Simulation summary

Q: What does r2SCAN ΔSCF on r2SCAN+rVV10 geometries give for a C atom (in C3H5O2; bonded to 3 H and C) of reacted EtCOOH (split into C3H5O2 (on Ta) and H (on Ta)) on clean, distorted cubic TaN(100) surface (coverage 0.65 per nm²) (remark: not checked against measurements; the thin slab distorts; the surface is metastable, as it has a lower form; the slab is probably too thin, so it may be 0.4 eV off; other products may be lower)?
A: The initial-state part of the C 1s shift (relative to C bonded to 3 H and C in gaseous EtCOOH, after adding the adsorbate-free surface's work function) is -0.03 eV.

Q: What does r2SCAN ΔSCF on r2SCAN+rVV10 geometries give for a C atom (bonded to 3 H and N; one of 2 alike) of intact adsorbed SiMe3(NMe2) on bare Al(111) (coverage 0.91 per nm²) (remark: not checked against measurements)?
A: The initial-state contribution to the C 1s core-level shift relative to C bonded to 3 H and N in gas-phase SiMe3(NMe2), with the work function of the adsorbate-free surface added is 1.53 eV.

Task: estimate the r2SCAN ΔSCF on r2SCAN+rVV10 geometries result for a C atom (bonded to 3 H and Si; one of 3 alike) of intact adsorbed trimethyl(pyrrolidino)silane on Ru(0001) with a quarter monolayer of atomic oxygen adsorbed at hcp hollows in a (2×2) arrangement (coverage 0.99 per nm²) (remark: not checked against measurements).
Answer: initial-state part of the C 1s shift (relative to C bonded to 3 H and Si in gaseous SiMe3(NC4H8), after adding the adsorbate-free surface's work function) 1.38 eV

Task: estimate the r2SCAN ΔSCF on r2SCAN+rVV10 geometries result for a C atom (bonded to 3 H and Ga; one of 3 alike) of intact adsorbed GaMe3 on TiN(111), with a full layer of O in the places of the next N, and H on one O in three (coverage 1.08 per nm²) (remark: not checked against measurements; an idealized termination).
Answer: initial-state part of the C 1s shift (relative to C bonded to 3 H and Ga in gaseous GaMe3, after adding the adsorbate-free surface's work function) -0.61 eV

Task: estimate the r2SCAN ΔSCF on r2SCAN+rVV10 geometries result for a C atom (bonded to 2 H and 2 C) of intact adsorbed EtCOOH on bare Cu(111) (coverage 1.14 per nm²) (remark: not checked against measurements).
Answer: initial-state part of the C 1s shift (relative to C bonded to 2 H and 2 C in gaseous EtCOOH, after adding the adsorbate-free surface's work function) 1.12 eV

Task: estimate the r2SCAN ΔSCF result for the C-C pair (C_O–C_O) in monoclinic gallium(III) oxide (charge +2, on the O site with 3 Ga at 1.84 to 1.94 Å, atom: C with 1 C at 1.25 Å and 3 Ga at 2.01 to 2.31 Å, part of the defect) (remark: such values missed their lab check).
Answer: initial-state contribution to the C 1s core-level shift relative to interstitial C in charge state +4 -6.88 eV

Q: What does r2SCAN ΔSCF give for the C-H pair (C_Si–H_i) in β-silicon nitride (charge +1, atom: C with 3 N at 1.37 to 1.41 Å, part of the defect) (remark: such values missed their lab check)?
A: The initial-state contribution to the C 1s core-level shift relative to substitutional C on the Si site in charge state 0 is 0.22 eV.

Q: What does r2SCAN ΔSCF on r2SCAN+rVV10 geometries give for a C atom (bonded to H, 2 C and Ru; one of 8 alike) of intact adsorbed RuCp2 on clean (110) surface of RuAl (coverage 1.00 per nm²) (remark: not checked against measurements; at best metastable, as a reacted form is lower)?
A: The initial-state part of the C 1s shift (relative to C bonded to H, 2 C and Ru in gaseous RuCp2, after adding the adsorbate-free surface's work function) is 1.34 eV.

Task: estimate the r2SCAN ΔSCF on r2SCAN+rVV10 geometries result for a C atom (in C8H23N4Ti; bonded to 3 H and N; one of 6 alike) of reacted Ti(NMe2)4 (split into C8H23N4Ti (on W) and H (on W)) on W(110) (clean surface) (coverage 0.88 per nm²) (remark: not checked against measurements; other products may be lower).
Answer: initial-state part of the C 1s shift (relative to C bonded to 3 H and N in gaseous Ti(NMe2)4, after adding the adsorbate-free surface's work function) 2.10 eV

Q: What does r2SCAN ΔSCF on r2SCAN+rVV10 geometries give for a C atom (bonded to 3 H and O) of intact adsorbed MeOH on Si0.5Ge0.5(100)-p(2×2) (clean, asymmetric-dimer model) (coverage 0.82 per nm²) (remark: not checked against measurements; one random arrangement of the alloy)?
A: The initial-state part of the C 1s shift (relative to C bonded to 3 H and O in gaseous MeOH) is 2.03 eV.

Task: estimate the r2SCAN ΔSCF on r2SCAN+rVV10 geometries result for a C atom (bonded to 2 H and 2 C; one of 2 alike) of intact adsorbed (1,3-cyclohexadiene)(methylcyclopentadienyl)iridium on bare Ir(111) (coverage 0.98 per nm²) (remark: not checked against measurements; partly dissociated, with a bond stretched by over 18%).
Answer: initial-state part of the C 1s shift (relative to C bonded to 2 H and 2 C in gaseous Ir(MeCp)(chd), after adding the adsorbate-free surface's work function) 2.66 eV

Q: What does r2SCAN ΔSCF on r2SCAN+rVV10 geometries give for a C atom (bonded to H, 2 C and Hf; one of 5 alike) of intact adsorbed HfCp(NMe2)3 on bare (100)-oriented silicon surface with asymmetric dimers in a primitive (2×2) pattern (coverage 0.85 per nm²) (remark: not checked against measurements; partly dissociated, with a bond stretched by over 18%)?
A: The initial-state part of the C 1s shift (relative to C bonded to H, 2 C and Hf in gaseous HfCp(NMe2)3) is 1.81 eV.

Task: estimate the r2SCAN ΔSCF on r2SCAN+rVV10 geometries result for a C atom (in C7H5CoO2; bonded to O and Co) of reacted CoCp(CO)2 (inserted into a surface Si-O bond) on dried amorphous SiO2, with strained, exposed Si and 1.4 free OH per nm² (coverage 0.69 per nm²) (remark: not checked against measurements; one small patch, and a learned potential made the glass; the surface is metastable, as it has a lower form; other products may be lower).
Answer: initial-state part of the C 1s shift (relative to C bonded to O and Co in gaseous CoCp(CO)2) 1.32 eV

Q: What does r2SCAN ΔSCF on r2SCAN+rVV10 geometries give for a C atom (bonded to H, N and C; one of 2 alike) of intact adsorbed pyridine on bare alpha-Al2O3 (0001) (coverage 0.73 per nm²) (remark: not checked against measurements)?
A: The initial-state part of the C 1s shift (relative to C bonded to H, N and C in gaseous pyridine) is 1.63 eV.

Q: What does r2SCAN ΔSCF on r2SCAN+rVV10 geometries give for a C atom (bonded to O and Ru; one of 3 alike) of intact adsorbed tricarbonyl(1,3-cyclohexadiene)ruthenium on hydroxylated monoclinic HfO2(-111), with 2.3 terminal OH and 2.3 bridging OH per nm² (coverage 0.76 per nm²) (remark: not checked against measurements)?
A: The initial-state part of the C 1s shift (relative to C bonded to O and Ru in gaseous Ru(chd)(CO)3) is 1.00 eV.

Task: estimate the PBEsol ΔSCF on HSE06 geometries result for an added C atom (bonded to 1 O at 1.36 Å, 1 C at 1.45 Å and 1 Si at 1.95 Å; 0.4 Å into the amorphous SiO2 from the interface at the C face (000-1) of 4H-SiC) at interstitial C (charge -1; spin moment 1 μB; 0.4 Å into the amorphous SiO2 from the interface at the C face (000-1) of 4H-SiC) in a stack of model 3 of the polar SiO2/4H-SiC interfaces (remark: atoms' shifts narrowly missed their lab check; one small model of the interface; a lower structure may be missing; includes this model's interface dipole).
Answer: initial-state contribution to the C 1s core-level shift relative to the mean line position inside defect-free 4H-SiC 1.21 eV and final-state (FS) part of the carbon 1s photoemission line shift from the interior average of the 4H-SiC in the absence of the defect 0.19 eV

Task: estimate the r2SCAN ΔSCF on r2SCAN+rVV10 geometries result for a C atom (bonded to 3 H and Si; one of 3 alike) of intact adsorbed SiMe3(OEt) on bare Mo(110) (coverage 0.89 per nm²) (remark: not checked against measurements).
Answer: initial-state part of the C 1s shift (relative to C bonded to 3 H and Si in gaseous SiMe3(OEt), after adding the adsorbate-free surface's work function) 1.65 eV

Q: What does r2SCAN ΔSCF on r2SCAN+rVV10 geometries give for a C atom (bonded to H, 2 C and Hf; one of 5 alike) of intact adsorbed HfCp(NMe2)3 on bare NiAl(110) (coverage 1.08 per nm²) (remark: not checked against measurements)?
A: The initial-state part of the C 1s shift (relative to C bonded to H, 2 C and Hf in gaseous HfCp(NMe2)3, after adding the adsorbate-free surface's work function) is 1.64 eV.

Task: estimate the r2SCAN ΔSCF on r2SCAN+rVV10 geometries result for a C atom (in C3H10AlN; bonded to 3 H and N; one of 3 alike) of reacted AlH3(NMe3) (split into C3H11AlN (on Ni and Si) and H (on Si)) on bare NiSi(010), in the setting Pnma, whose b is the shortest axis (coverage 0.89 per nm²) (remark: not checked against measurements; the thin slab distorts; the surface is metastable, as it has a lower form; other products may be lower).
Answer: initial-state part of the C 1s shift (relative to C bonded to 3 H and N in gaseous AlH3(NMe3), after adding the adsorbate-free surface's work function) 1.21 eV

Q: What does r2SCAN ΔSCF on r2SCAN+rVV10 geometries give for a C atom (bonded to 3 H and Si; one of 3 alike) of intact adsorbed SiMe3(OH) on Si-terminated bare CoSi2(111) surface (outermost trilayer Si-Co-Si) (coverage 0.91 per nm²) (remark: not checked against measurements)?
A: The initial-state part of the C 1s shift (relative to C bonded to 3 H and Si in gaseous SiMe3(OH), after adding the adsorbate-free surface's work function) is 1.54 eV.

Task: estimate the r2SCAN ΔSCF result for B on Si's site next to interstitial H in 4H-SiC [P63mc] (4H polytype, charge 0, on the Si site with 4 C at 1.89 to 1.90 Å, atom: C with 1 H at 1.09 Å and 3 Si at 1.86 Å, 1.1 Å from the defect) (remark: such values missed their lab check; r2SCAN's shift here is over 25% off that measured for like bonds).
Answer: C 1s initial-state CLS vs. the equivalent site in defect-free bulk -0.02 eV and final-state contribution to the C 1s core-level shift relative to the same site in the perfect crystal 0.09 eV

Q: What does r2SCAN ΔSCF on r2SCAN+rVV10 geometries give for a C atom (in C2H3O2; bonded to 2 O and C) of reacted acetic acid (split into C2H3O2 (on Y) and H (on O)) on C-type (bixbyite) Y2O3(111) without adsorbates (coverage 0.52 per nm²) (remark: not checked against measurements; other products may be lower)?
A: The C 1s BE shift due to initial-state effects (ref. C bound to 2 O and C in AcOH vapour) is 0.18 eV.

Task: estimate the r2SCAN ΔSCF on r2SCAN+rVV10 geometries result for a C atom (bonded to 3 H and C) of intact adsorbed acetic acid on Co(0001) (clean surface) (coverage 1.19 per nm²) (remark: not checked against measurements).
Answer: C 1s XPS shift, initial-state part (ref. C bonded to 3 H and 1 C in AcOH gas, Φ of adsorbate-free surface added) 1.62 eV